DFT results

pristine wurtzite ZnO(10-10), reaction Zn* + In(CH3)3(g) → [1 In in Zn's place, with 1 CH3 adsorbed]* + Zn(CH3)2(g) at a top Zn atom (originally bonded to 3 O), surface area of 1.34 nm² per cell by ωB97M-V//r2SCAN+rVV10 (remark: not checked against measurements) → reaction energy of the conversion -0.93 eV
bare β-Ga2O3(010), reaction Ga* + SiCl4(g) → [1 Si in Ga's place, with 1 Cl adsorbed]* + GaCl3(g) at a top Ga atom (originally bonded to 3 O), 1.37 nm² cell by rev-vdW-DF2//r2SCAN+rVV10 (remark: not checked against measurements; the surface is metastable, as it has a lower form) → reaction energy of the conversion -2.87 eV
clean monoclinic HfO2(-111) surface, reaction Hf* + 2 Ga(CH3)3(g) → [2 Ga in Hf's place, with 2 CH3 adsorbed]* + Hf(CH3)4(g) at a top Hf atom (originally bonded to 6 O), surface area of 1.31 nm² per cell by RPBE//r2SCAN+rVV10 (remark: not checked against measurements) → reaction energy of the conversion 3.99 eV
pristine bixbyite In2O3(111) surface, reaction In* + BBr3(g) → [1 B in In's place]* + InBr3(g) at a top In atom (originally bonded to 5 O), surface area of 1.78 nm² per cell by rev-vdW-DF2//r2SCAN+rVV10 (remark: not checked against measurements) → reaction energy of the conversion -1.03 eV
pristine CoO(100) surface, reaction Co* + AlCl3(g) → [1 Al in Co's place, with 1 Cl adsorbed]* + CoCl2(g) at a top Co atom (originally bonded to 5 O), surface area of 1.42 nm² per cell by RPBE//r2SCAN+rVV10 (remark: not checked against measurements) → reaction energy of the conversion -1.07 eV
bare MgO(100), reaction Mg* + BF3(g) → [1 B in Mg's place, with 1 F adsorbed]* + MgF2(g) at a top Mg atom (originally bonded to 5 O), 1.41 nm² cell by RPBE//r2SCAN+rVV10 (remark: not checked against measurements) → reaction energy of the conversion 2.67 eV
bare rutile-phase TiO2(110) slab, reaction Ti* + ZrCl4(g) → [1 Zr in Ti's place]* + TiCl4(g) at a top Ti atom (originally bonded to 5 O), surface area of 1.15 nm² per cell by rev-vdW-DF2//r2SCAN+rVV10 (remark: not checked against measurements; sensitive to the slab's thickness) → reaction energy of the conversion 0.10 eV
pristine NiO(100) surface, reaction Ni* + WCl6(g) → [1 W in Ni's place, with 4 Cl adsorbed]* + NiCl2(g) at a top Ni atom (originally bonded to 5 O), surface area of 1.38 nm² per cell by HSE06-D3(BJ)//r2SCAN+rVV10 (remark: not checked against measurements; another spin state is close in energy) → reaction energy of the conversion -2.64 eV
clean (0001) facet of α-Al2O3, reaction Al* + HfCl4(g) → [1 Hf in Al's place, with 1 Cl adsorbed]* + AlCl3(g) at a top Al atom (originally bonded to 3 O), surface area of 1.37 nm² per cell by r2SCAN+rVV10 (remark: not checked against measurements) → reaction energy of the conversion -0.45 eV
bare rutile-phase SnO2(110) slab, reaction Sn* + ZrCl4(g) → [1 Zr in Sn's place]* + SnCl4(g) at a top Sn atom (originally bonded to 5 O), surface area of 1.29 nm² per cell by HSE06-D3(BJ)//r2SCAN+rVV10 (remark: not checked against measurements; sensitive to the slab's thickness) → reaction energy of the conversion -1.08 eV